{"formula": "GaAl2N3", "sg": "#186", "case": "(0001) in-plane biaxial strain of +0.5%", "xc": "r²SCAN", "energy relative to the unstrained cell [meV/atom]": 0.673, "mean in-plane stress, positive in tension [GPa]": 2.345}
{"formula": "CaBi2O6", "sg": "#162", "case": "(0001) in-plane biaxial strain of -0.5%", "xc": "PBEsol", "energy relative to the unstrained cell [meV/atom]": 0.519, "mean in-plane stress, positive in tension [GPa]": -1.138}